Calculated properties

| formula | case | functional | remark | ΔE_seg for the most stable segregation site, bulk Mo substitutional reference (negative = attractive) [eV] |
|---|---|---|---|---|
| Ge segregated at the Σ5 (310)[001] symmetric tilt grain boundary in bcc Mo | Γ = 1/0.78 atoms/nm² | RPBE | the same calculation in r2SCAN missed its lab check | -0.57 |